First-principles data

With PBEsol, we obtain for AlGaSc (P6̄m2) a density of states within about 0.2 eV of the Fermi level of 0.377 states/eV per atom, a mean Fermi velocity of 5.518 10⁵ m/s, a shear modulus (Hill average) of 67.10 GPa, a Young's modulus (Hill average) of 161.6 GPa, an elastic constant C11 of 184.6 GPa and an elastic constant C12 of 51.69 GPa.

With r2SCAN, we obtain for InCuFeTi (F4̄3m) (remark: not the ground state; doubtful) a density of states within about 0.2 eV of the Fermi level of 0.502 states/eV per atom, a mean Fermi velocity of 4.190 10⁵ m/s, a spin polarisation near the Fermi level of 2.94 % and a largest spin moment on one atom of 2.487 μB.

With r2SCAN, we obtain for fluorite-type CoSi2 (Fm-3m) (+1% biaxial strain in the (110) plane) a density of states within about 0.2 eV of the Fermi level of 0.329 states/eV per atom, a mean Fermi velocity of 7.712 10⁵ m/s, a Drude plasma energy (mean over directions) of 6.498 eV, a resistivity times mean free path, ρλ (mean over directions) of 9.390 10⁻¹⁶ Ω m², an energy relative to the unstrained cell of 2.585 meV/atom and a mean in-plane stress, positive in tension of 3.221 GPa. In the lab, unstrained CoSi2 (Fm-3m) shows a plasma energy of 5.8 eV (optical).

With LDA, we obtain for Mn₂V₃TaTi₄ (Amm2) (uniaxial ε_[100] = +3%, ε⊥ = 0) a density of states within about 0.2 eV of the Fermi level of 1.447 states/eV per atom.

With WC, we obtain for Ir₃Cu (Cmmm) a density of states within about 0.2 eV of the Fermi level of 1.515 states/eV per atom and a mean Fermi velocity of 3.208 10⁵ m/s.

With HSE06, we obtain for Al₂CuNiCo (P3m1) a density of states within about 0.2 eV of the Fermi level of 0.372 states/eV per atom.

With PBEsol+SOC, we obtain for Y₂DySi₆ (R3̄m) a density of states within about 0.2 eV of the Fermi level of 0.983 states/eV per atom, a largest spin moment on one atom of 4.457 μB and a largest orbital moment on one atom, in size of 3.036 μB.

With r2SCAN, we obtain for Ti₄AsSiN₂ (P6̄m2) a density of states within about 0.2 eV of the Fermi level of 0.447 states/eV per atom.

With HSE06, we obtain for cobalt monogermanide (Pnma) (biaxially strained by -3% in the (010) plane) a density of states within about 0.2 eV of the Fermi level of 0.514 states/eV per atom, an energy relative to the unstrained cell of 14.99 meV/atom and a mean in-plane stress, positive in tension of -4.888 GPa.

Calculations on Ti₂SiC (R3m) with r2SCAN yield a density of states within about 0.2 eV of the Fermi level of 0.430 states/eV per atom and a mean Fermi velocity of 4.744 10⁵ m/s.

Calculations on PdTa (Pmma) with HISS yield a density of states within about 0.2 eV of the Fermi level of 0.683 states/eV per atom and a mean Fermi velocity of 4.610 10⁵ m/s.

With rev-vdW-DF2, we obtain for TaSnTiSe₆ (P3m1) a density of states within about 0.2 eV of the Fermi level of 0.363 states/eV per atom.